Simulation summary

compound & space group & case & theory & result \\
\hline
Au4Al3 & I4/mmm, tetragonal & - & optB86b-vdW & density of states N(E) averaged over approximately EF ± 0.2 eV 0.149 states/eV per atom \\
Co5Ga4Al & P4/mmm & (110) surface, 4.0 Å film & HSEsol & density of states N(E) averaged over approximately EF ± 0.2 eV 0.243 states/eV per atom; spin polarization P close to the Fermi level 14.81 %; largest local spin magnetic moment μ_spin 1.746 μ_B \\